| Compound | Case | Theory | Remark | Core-level Co 2p3/2 binding-energy shift (relative to the substrate's own line) [eV] |
|---|---|---|---|---|
| Co(0001) (clean surface) | surface Co atom (bonded to 9 Co, and to P of the adsorbate; 0.1 Å above the adsorbate-free surface's top heavy atom) beside reacted PH3 (split into PH2 (on Co) and H (on Co)), surface coverage 1.19 nm⁻² | RPBE ΔSCF on r2SCAN+rVV10 geometries | its lab check passed, but had no case like this; other products may be lower; about the mean of a spin-split line | -0.05 |
| (111)-oriented CoSi₂ with a bare surface ending in the atomic planes Si, Co, Si | surface Co atom (bonded to 7 Si, and to Sn of the adsorbate; 0.3 Å below the adsorbate-free surface's top heavy atom) beside intact adsorbed Sn(NMe2)4, surface coverage 0.91 nm⁻² | RPBE ΔSCF on r2SCAN+rVV10 geometries | its lab check passed, but had no case like this; partly dissociated, with a bond stretched by over 18%; at best metastable, as a reacted form is lower | -0.10 |